crystal; space group; case; functional; result; measured
ScYGe; P4/nmm; -; PBE; ΔEf -0.74 eV/atom; -
α-zirconium phosphite; -; -; r2SCAN; ΔEf -2.31 eV/atom; -
palladium trifluoride; R-3; -; r2SCAN; "energy required to liberate one F2 molecule 3.39 eV per molecule; weight fraction released as F2 in the first step 11.6 %"; -
PdNa2P; P6_3/mmc; -; r2SCAN; calculated electronic band gap 0.00 eV; -
ZnNi2O4; P4122; -; r2SCAN+U; "density 5.95 g/cm3; signed distance to the hull of all other phases (positive above) 7 meV atom⁻¹"; -
Sc4N2S3; Pnna; -; r2SCAN; "density 3.27 g/cm3; signed distance to the hull of all other phases (positive above) 109 meV atom⁻¹; cohesive energy per atom 5.92 eV/atom"; -
MnCaSi2O6; C2; element: Mn; PBEsol+U+V; "average linear-response Hubbard U 6.35 eV; metal–ligand Hubbard ⟨V⟩ (LR) 0.91 eV; d character of the VBM (PBEsol+U+V) 27 %"; -
corundum-type indium oxide; -; -; PBE; calculated electronic band gap 0.97 eV; optical gap 3.7 eV (corundum (α))